Simulation summary

When an As substitutional on Hf in monoclinic HfO₂ [P2₁/c] (net spin 0 μB at charge +1 and 1 μB at charge 0) is calculated with DD-r2SCAN (remark: one charge is never the lowest (negative U); the host also self-traps holes; such values missed their lab check), the photoluminescence linewidth at 0 K for recombination of a valence-band hole with the defect in charge state 0 is 0.49 eV.